DFT results

gold (space group Fm-3m, no. 225), vacancy-assisted tungsten migration, substitutional on the Au site, paired with V_Au; optB86b-vdW on r2SCAN geometries; μ(W) in the lowest-energy state 0 μB
iridium (space group Fm-3m, no. 225), W impurity on the (111) surface, W substituting for an edge Ir atom of the close-packed B-type step (triangular microfacet) on unreconstructed vicinal (332), terrace width 12.5 Å, one W per 8.1 Å of step; GGA-PBEsol; local magnetic moment on W 0.0 μB